Simulation summary

In the lab, As2Se3 (amorphous) shows an optical gap of 1.76 eV (298 K, Tauc gap). We ran HSE06 hybrid DFT on As2Se3 (arsenic(III) selenide) (space group #163) and found that its calculated E_gap is 0.00 eV.

We ran r2SCAN+U on cesium thallium cerium fluoride (Cs2TlCeF6) (space group #225) and found that its calculated E_gap is 2.28 eV.

We ran GW (G₀W₀@r2SCAN) on GeAs4Se7 (space group P-3m1) and found that its calculated E_gap is 0.67 eV.

We ran HSE06 hybrid DFT on zinc manganese tungsten nitride (Zn2MnWN4) (space group #121) and found that its calculated E_gap is 2.33 eV.

We ran HSE06 hybrid DFT on AuGeF6 (space group P-1) and found that its calculated E_gap is 3.18 eV.

When rubidium cerium plutonium telluride (Rb3CePu2Te6) (space group #12) is calculated with r2SCAN+rVV10, the calculated E_gap is 0.45 eV.

We ran HSE06 hybrid DFT on La2SnSi2 (space group P4/mbm) and found that its calculated E_gap is 0.00 eV.

We ran HSE06 hybrid DFT on CaHCl2 (space group #12) and found that its calculated E_gap is 7.14 eV.